Calculated properties

crystal & case & method & remark & most stable defect charge state with the Fermi energy at the amorphous In$_{2}$O$_{3}$ valence-band edge [e] & q(E$_{F}$ = E$_{CBM}$), a-In$_{2}$O$_{3}$ [e] \\
\hline
near-interfacial O_i defect in an a-HfO$_{2}$/a-In$_{2}$O$_{3}$ stack & 2.5 Å from interface 1 in a-HfO$_{2}$, coordinated by 2 Hf and 1 O in the +2 charge state and by 3 Hf in the -2 charge state & hybrid DFT (HSE06) & one site in one model; shallow levels aren't counted; includes a wider rearrangement of the stack; the defect moves or rebonds away from this site; its depth differs with its charge & 2 & -2 \\